First-principles data

Task: estimate the DFT (PBEsol) result for the band of the antisymmetric deformation of CH3 bonded to N (11 modes per cell) at the reacting site after the step Si-H* + Hf(NMe2)4 → Si-Hf(NMe2)3* + HNMe2 on Si0.5Ge0.5(100)-(2×1), with one H on each dimer atom (1.2 nm² cell) (remark: not checked against measurements; one random arrangement of the alloy; the product may have lower forms).
Answer: infrared intensity (per cell, field normal to the surface) 24 km/mol

Task: estimate the transition-state theory on r²SCAN+rVV10 result for the reaction WCl5 → WCl4* + Cl* at a full inhibitor layer of acetylacetone (enol) (bound by Hacac → C5H7O2* + ½ H2; 3.4 per nm²), less one molecule per cell, on clean TiN(100) surface (1.78 nm² cell, gas at 10 Pa) (remark: not checked against measurements; from a constrained structure, not a true saddle; with estimated vibrations).
Answer: Arrhenius activation energy of the reaction from the adsorbed state (400 °C) 0.06 eV, log10 of the prefactor of the reaction from the adsorbed state in s⁻¹ (400 °C) 13.2, log10 of the rate constant of the reaction from the adsorbed state in s⁻¹ (400 °C) 12.7, log10 of the reverse rate constant in s⁻¹ (400 °C) 1.6 and log10 of the reaction probability per collision (400 °C) 0.0

Q: What does ωB97M-V/SMD//B3LYP-D4 with no outer waters give for [WO2(C4H4O6)(OH)]− in water (distorted octahedral, singlet, ligand bound by 1 alcohol O and 2 carboxyl O, protonated at alcohol O and carboxyl O; ligand, in any protonation state: L-tartrate)?
A: The Wiberg bond order from W to the ligand's alcohol O is 0.70, the lowest Wiberg bond order from W to the ligand's carboxyl O is 0.12, the highest Wiberg bond order from W to the ligand's carboxyl O is 0.33, the lowest Wiberg bond order from W to oxo is 1.61, the highest Wiberg bond order from W to oxo is 1.63 and the Wiberg bond order from W to hydroxide is 0.79.

Task: estimate the ωB97M-V/SMD//B3LYP-D4 result for Si–Ge oxidation by HO2⁻(aq) in SiGe modeled as the Si(GeH3)(OH)2-GeH3 cluster (3 further explicit waters, etchant at 1 mol/L, multistep oxidation) (remark: this method missed its lab check; the change with temperature is unreliable; ωB97M-V's barriers for Ge and SiGe are far above those from measured etch rates).
Answer: Gibbs energy barrier at 80 °C (largest rise from the reactants or any minimum reached first) 35.0 kJ/mol and log10 of the Eyring rate per bond in s⁻¹ (80 °C, 1 mol/L of etchant) 7.7

Task: estimate the ωB97X-D3(BJ) result for gaseous GeF3(NH2)⁻ (doublet, anion of: aminotrifluorogermane).
Answer: largest F-Ge-N angle 108 degrees

Q: What does PBE0-D3(BJ) give for the gas-phase reaction BH2(iPr) → BH2 + iPr (remark: not checked against measurements)?
A: The bond dissociation enthalpy at 298 K is 398.8 kJ/mol and the reaction entropy at 298 K and 1 bar is 173 J/(mol K).

Task: estimate the DFT (PBEsol) result for the RuAl(110) (CsCl-type) / TaN(111) (rock-salt, 11 atomic layers, Ta-terminated) / RuAl(110) (CsCl-type) stack (listed from the bottom up, matched at 8:12:8 surface cells, strained by up to 3%, each crystal's close-packed rows turned from the last one's by 7° then 7°) (remark: the same calculation in r2SCAN missed its lab check; an idealized interface; a layer is distorted or partly rebuilt).
Answer: work of adhesion (between the TaN and the upper RuAl) 5.30 J/m²

Q: What does DD-PBE0 on HSE06 geometries give for the Fe_Si defect in quartz (silicon dioxide) [P3_221] (charge +1, spin 3/2, about C2 symmetry, nucleus: O with 2 Si at 1.60 to 1.63 Å, 4.22 Å from the atom with the most spin, mean of 2 alike, the higher in isotropic coupling's size of 2 such)?
A: The isotropic ¹⁷O hyperfine coupling a is 1.59 MHz, the axial ¹⁷O hyperfine coupling b (A∥ = a + 2b) is 0.92 MHz, the quadrupole coupling eQVzz/h of ¹⁷O is -5.56 MHz and the net spin on the atom (in its Voronoi cell) is -0.014 electrons.

Task: estimate the r²SCAN-D4//ωB97X-D3(BJ) result for the gas-phase EI fragmentation HOCH2CH2OH + e⁻ → [HOCHCH2OH]⁺ + H + 2e⁻ (parent molecule: ethylene glycol).
Answer: thermochemical threshold energy at 0 K 10.48 eV

Q: What does r²SCAN + Boltzmann transport with a constant relaxation time give for NV8 [P4_2/mnm] (r2SCAN structure) (remark: this method missed its lab check on Hall coefficients for a constant mean free path; so anisotropic that a polycrystal's value can lie far from the mean)?
A: The ordinary weak-field Hall coefficient at 295 K (negative if electron-like) (field along a) is 0.607 ×10⁻¹⁰ m³/C, the ordinary weak-field Hall coefficient at 295 K (negative if electron-like) (field along c) is 2.87 ×10⁻¹⁰ m³/C and the ordinary weak-field Hall coefficient at 295 K (negative if electron-like) (averaged over directions) is 1.36 ×10⁻¹⁰ m³/C.

Task: estimate the PBE0-D3(BJ) result for gaseous CdCl2.
Answer: Cd-Cl distance (centre to ligand) 2.262 Å, intrinsic atomic orbital charge on the central Cd 1.32 e and Bader charge on the central Cd 1.08 e

Q: What does PBEsol ΔSCF on r²SCAN+rVV10 geometries give for a C atom (in CF; bonded to F, and to O and Ga of the surface) of reacted CF2 (split into CF (on Ga and O) and F (on Ga and Zn)) on bare amorphous InGaZnO4 (coverage 0.86 per nm²) (remark: its lab check passed, but had no case like this; one small patch, and a learned potential made the glass; other products may be lower; less sure, as electrons probably drifted into a level that the hole pulls down)?
A: The core-level C 1s binding energy (from the vacuum level of the adsorbate-free surface, calibrated to one measured line) is 294.86 eV.

Q: What does rev-vdW-DF2//r²SCAN+rVV10 give for the etch step (*N)2(*NH)SiF + CHF3(g) → (*N)2SiF2···*NH(CHF2) (CHF3 adding across the Si-N back bond (to *NH)) on β-Si3N4(0001) with 6.0 F and 6.0 NH per nm² (1.50 nm² cell) (remark: r2SCAN+rVV10 missed its lab check on barriers)?
A: The activation barrier (from the adsorbed state) is 3.56 eV, the transition-state energy (relative to the separated reactants) is 3.33 eV, the reverse barrier is 0.41 eV and the overall barrier (largest rise from any state to a later one) is 3.56 eV.

Q: What does RPBE on rescaled r²SCAN geometries give for a free-standing 1.74 nm thick (112) film of TaP [I41md] (16 atomic layers, unlike faces with the top one Ta-terminated) (remark: not checked against measurements)?
A: The excess energy over the bulk crystal (0 K) is 0.235 eV/atom and the excess energy per nominal surface area (0 K) is 2.05 J/m².

Q: What does HSE06 (partly with r²SCAN force constants) + T-matrix and Boltzmann transport give for the Ge_Al defect in zincblende aluminium arsenide [F-43m] (charge +1, no free-carrier scattering) (remark: the same calculation in r2SCAN missed its lab check on dopants that give free carriers; the defect's scattering is probably a little low)?
A: The threshold defect concentration (lowering the lattice thermal conductivity at 300 K by 10%) is 1.4e+19 cm⁻³ and the threshold defect concentration (lowering the lattice thermal conductivity at 300 K by 50%) is 1.9e+20 cm⁻³.

Q: What does LAK with a full core hole on r²SCAN geometries give for the O atom (of those within 4 Å) whose 1s level changes most at an O vacancy (charge 0) in a-In–Ga–Zn–O with cation ratio In:Ga:Zn = 1:3:6 (remark: such values missed their lab check; a learned potential made the glass; some sites may ionize in a larger cell; some sites include a lasting rearrangement of the glass)?
A: The onset of the O K-edge absorption (where the cross-section reaches 0.25 Mb, with 1 eV broadening, calibrated to ZnO's measured peak, mean over 17 sites) is 531.85 eV, the onset of the O K-edge absorption (where the cross-section reaches 0.25 Mb, with 1 eV broadening, calibrated to ZnO's measured peak, lowest of 17 sites) is 530.56 eV, the onset of the O K-edge absorption (where the cross-section reaches 0.25 Mb, with 1 eV broadening, calibrated to ZnO's measured peak, highest of 17 sites) is 532.95 eV, the scatter (1σ) of the onset of the O K-edge absorption (over 17 sites) is 0.63 eV, the onset of the O K-edge absorption (where the cross-section reaches 0.25 Mb, with 1 eV broadening, calibrated to ZnO's measured peak, mean over the 3 sites where it's bonded to 2 Ga and 1 Zn) is 532.41 eV and the onset of the O K-edge absorption (where the cross-section reaches 0.25 Mb, with 1 eV broadening, calibrated to ZnO's measured peak, mean over the 6 sites where it's bonded to 1 Ga and 3 Zn) is 531.96 eV.

Task: estimate the HSE06-D3(BJ)//r²SCAN+rVV10 result for the etch step *AsH + HF(g) → F (on 1 Ga) + *AsH-H (HF splitting its H-F bond) on GaAs(110), with one OH on each top Ga and one H on each top As (1.35 nm² cell) (remark: not checked against measurements; an adsorbed atom ends beneath the surface; other bonds change too; the surface is metastable, as it has a lower form).
Answer: energy of the same dissociation (from the separated reactants to its lowest product found, which may be bonded otherwise than in the equation) 0.11 eV

Q: What does B3LYP-D4/C-PCM with no outer waters give for aqueous [Al(OH)(H2O)5]²⁺ (octahedral, singlet)?
A: The highest harmonic wavenumber is 3847 cm-1.

Q: What does r²SCAN+rVV10 give for a freestanding (101)-oriented Hf0.5Zr0.5O2 thin film 8 cation layers thick, cut from the ferroelectric orthorhombic Pca2_1 phase (polar axis c, Hf and Zr in alternate planes, with 4 H2O taken up on each face and 1 × (H⁺ taken off on the positive face and H⁺ added on the negative face) per 37 Å² cell) (remark: not checked against measurements)?
A: The effective coordination number in cation layer 7 (counted from the polarization's positive face) is 6.7 and the effective coordination number in cation layer 8 (counted from the polarization's positive face) is 6.7.

Task: estimate the RPBE result for an O vacancy near the interface of SiO2 on relaxed Si0.25Ge0.75(001) (0.1 Å into the Si0.25Ge0.75 from interface 1, total charge 0, reaction: Si-Si + H2O → Si-OH + H-Si) (remark: one path at one site in one model; not checked against measurements).
Answer: forward barrier 1.96 eV, reverse barrier 1.52 eV and reaction energy (final less initial state) 0.44 eV

Q: What does B2GP-PLYP-D3(BJ)//ωB97X-D3(BJ) give for the gas-phase dissociative electron attachment e⁻ + BMe2Cl → BMe2⁻ + Cl (remark: not checked against measurements)?
A: The thermochemical threshold energy at 0 K is 5.33 eV.

Q: What does BEEF-vdW on rescaled rev-vdW-DF2 geometries give for a single Cu_Co defect in the first atomic layer of CoSi2(110) (Co/Si termination) (remark: the same calculation in rev-vdW-DF2 missed its lab check on pure metals)?
A: The substitution energy (Cu taken from solid Cu, Co returned to ferromagnetic solid Co) is 0.63 eV and the segregation energy (from the like site 3.8 Å deep, negative if this site is favored) is -0.83 eV.

Task: estimate the rev-vdW-DF2 result for the band of the O-H stretch of hydrogen-bonded OH2 bonded to Al (the 4th highest in wavenumber of 6 such; one mode per cell) on AlN(0001), with OH on three in four of the top Al atoms and H2O on the rest (1.0 nm² cell) (remark: the slab has an unscreened polarization field).
Answer: harmonic wavenumber 2644 cm-1

Task: estimate the ωB97X-D3(BJ) result for the encounter complex of Ni(PF3)3 and HCl en route to the oxidative-addition product NiHCl(PF3)3 in the gas phase (singlet).
Answer: Cl-H distance (bond that the reaction breaks) 1.28 Å, Cl-H Mayer bond order (bond that the reaction breaks) 0.95, Ni-Cl distance (bond that the reaction forms) 2.40 Å, Ni-Cl Mayer bond order (bond that the reaction forms) 0.35, Ni-H distance (bond that the reaction forms) 2.93 Å and Ni-H Mayer bond order (bond that the reaction forms) 0.00